Computed values

formula  system  theory  result
vapor-phase exchange reaction of GaF3 with SiH3N(CH3)2 yielding Ga(N(CH3)2)F2 and SiH3F  -  ωB97X-D3(BJ)  newly formed Ga–N bond distance in product 1 1.79 Å; Mayer bond order of the first product's new gallium–nitrogen bond 1.23; Ga Hirshfeld charge (first product) 0.70 e; r_Si–F (new bond in product 2) 1.61 Å; second-product Mayer bond order for the newly created Si–F bond 1.06; Hirshfeld (stockholder) charge on the second product's Si atom 0.43 e
first intermediate in the aqueous cleavage of the Ga-N bond of Ga(OH)2(H2O)-NHGa(OH)2(H2O) (a cluster model of GaN) by HF2⁻ with NH4⁺  3 further explicit waters, etchant at 1 mol/L, its parts already together, a path on which the metal first binds the new group; at this point: with the bond whole and a new group other than water on the metal  B3LYP-D4/C-PCM  distance between the central Ga and the leaving N 1.972 Å; Ga-F bond length (entering group) 1.839 Å; angle of the new bond relative to the bond to the leaving group 104 °
gaseous Ga(NEt2)2  name: bis(diethylamido)gallium  ωB97X-D3(BJ)  centre-to-ligand Ga–N distance 1.868 Å; angle N-Ga-N 112 °
first transition state in the aqueous cleavage of the Ga-N bond of Ga(OH)2(H2O)-NHGa(OH)2(H2O) (a cluster model of GaN) by HO2⁻ (keeping its O-O bond)  3 further explicit waters, etchant at 1 mol/L, a path on which the metal first binds the new group; at this point: Ga-O forms and H transfer  B3LYP-D4/C-PCM  distance between the central Ga and the leaving N 2.000 Å; imaginary frequency magnitude 618 cm-1; incipient Ga–O bond length 2.088 Å; angle θ between the incipient bond and the bond to the leaving group (LG) 106 °
gaseous Ga(NCO)3  name: tris(isocyanato)gallium  ωB97X-D3(BJ)  centre-to-ligand Ga–N distance 1.810 Å; angle N-Ga-N 120 °
gaseous Ga(NEt2)2⁻  singlet, anion of: bis(diethylamido)gallium  ωB97X-D3(BJ)  centre-to-ligand Ga–N distance 1.975 Å; angle N-Ga-N 98 °
first activated complex formed when an aqueous HF2⁻ ion breaks the gallium–nitrogen bond of the GaN model compound Ga(OH)2(H2O)-NHGa(OH)2(H2O)  3 further explicit waters, etchant at 1 mol/L, a path on which the metal first binds the new group; at this point: Ga-F forms  B3LYP-D4/C-PCM  distance between the central Ga and the leaving N 1.971 Å; imaginary frequency magnitude 92 cm-1; incipient Ga–F bond length 2.479 Å; angle θ between the incipient bond and the bond to the leaving group (LG) 80 °